crystal & case & theory & remark & result \\
\hline
wurtzite AlN with Ca on 6.25% of the cation sites and compensating vacancies on 2.08% of the N sites & stress-free, one quasi-random Al45Ca3N47 cell, uniform polarization reversal through the layered hexagonal structure & LDA & not checked against measurements & polarisation switching barrier 155.2 meV per formula unit; ΔE(reversed − initial), same dopant site occupancy -3.2 meV per formula unit; ½ΔP on switching, c-axis component 125.1 μC/cm2 \\
wurtzite AlN co-doped with B (4.17% of cation sites) and Lu (4.17% of cation sites) & zero pressure, single Al₄₄B₂Lu₂N₄₈ SQS realization, lowest switching path found with all atoms free to move independently, 48 f.u. & r²SCAN & not checked against measurements & polarisation switching barrier 76.7 meV per formula unit \\